With RPBE, we obtain for Sn at the Σ7 (321)[-111] symmetric tilt grain boundary in fcc Ir (one solute atom per 0.83 nm²) (remark: the same calculation in r2SCAN missed its lab check) a segregation energy from a substitutional site in bulk Ir (negative if bound) (most stable site) of -0.80 eV.